Computed values

crystal, space group, case, theory, remark, total spin moment per cell [μB], maximum local spin moment [μB], observed
hexagonal ZnSe, -, "scandium dopant on a zinc site, 1 in 24", GGA-PBEsol, "doubtful: the moment doesn't fit the electron count, so bands are partly filled on this k-mesh", 0.733, 0.377, -
AlMn, Pm-3m, -, HSE12s, -, 56.32, 3.745, "AlMn (τ, P4/mmm): ordered moment = 1.94 μB (for Mn)"